Simulation summary

According to PBEsol, Mg at the Σ11 (113)[1-10] symmetric tilt grain boundary in fcc Rh (number of solute atoms per unit GB area = 1.19 nm⁻²) (remark: the same calculation in r2SCAN missed its lab check) has an E_seg at the most stable site (reference: most stable site in bulk Rh, negative = bound) of -0.23 eV.